Computed values

- WPtAu [P4/nmm], (110) surface, 9.8 Å film: PET-OMat-S (machine-learned potential) surface energy γ 2.11 J/m²
- tetragonal Pd3Al(101) slab [I4/mcm], film 4.4 angstroms in thickness: EAM (force field) (remark: doubtful) surface energy γ 1.40 J/m²
- rhombohedral SrZn2In(11-20) slab [R3m], film 8.8 angstroms in thickness: HSE06 hybrid DFT (remark: doubtful: it includes the strain energy of another functional's geometry) surface energy γ 0.70 J/m²
- BaPt4In6 [I-42m], (001) surface, 14.9 Å film: DFT (PBEsol) surface energy γ 1.15 J/m²
- tetragonal ZrTi2C3(110) slab [I4/mmm], film 8.9 angstroms in thickness: PET-OMat-S (machine-learned potential) surface energy γ 1.44 J/m²
- MnP-type palladium monogermanide(110) slab, film 7.6 angstroms in thickness: r²SCAN+SOC (remark: doubtful: it includes the strain energy of another functional's geometry) surface energy γ 1.30 J/m²
- cubic TiNbWAl(110) slab [F-43m], film 6.7 angstroms in thickness: r2SCAN meta-GGA surface energy γ 2.35 J/m²
- orthorhombic RbH2OF(010) slab [Pnma], film 6.2 angstroms in thickness: r2SCAN meta-GGA (remark: doubtful: it includes the strain energy of another functional's geometry) surface energy γ 0.29 J/m²